Within r2SCAN, Ti2Mn2RuIrSi2 (No. 115) is found to have an imaginary part of the interband dielectric function at 3 eV of 28 and an imaginary part of the interband dielectric function at 5 eV of 15.
Within r2SCAN, Co2NiIr (No. 119) is found to have an imaginary part of the interband dielectric function at 3 eV of 20 and an imaginary part of the interband dielectric function at 5 eV of 6.0.
Within r2SCAN, quaternary Heusler CrFeCoAl is found to have an imaginary part of the interband dielectric function at 3 eV of 14 and an imaginary part of the interband dielectric function at 5 eV of 6.9.
Within r2SCAN, Ti3Ta2B6 (Cmmm) is found to have an imaginary part of the interband dielectric function at 3 eV of 17 and an imaginary part of the interband dielectric function at 5 eV of 11.